DFT results

Q: What does HSE06 on r²SCAN geometries give for an In atom (bonded to 6 O; 3.47 Å from the defect) at interstitial H (charge -1; as a hydroxyl; nearest metals Ga at 2.2 Å, In at 2.6 Å, In at 2.6 Å, Zn at 2.9 Å and In at 3.4 Å) in a-InGaZnO4 (cooling rate 270 K/ps) (remark: such values missed their lab check, which had only other elements; a learned potential made the glass; it may ionize in a larger cell; metals trap two of the electrons, and in HSE06 such forms are almost never as stable as charge +1; the sign means little, as η is near 1)?
A: The ¹¹⁵In NMR quadrupolar coupling parameter C_Q is -206 MHz.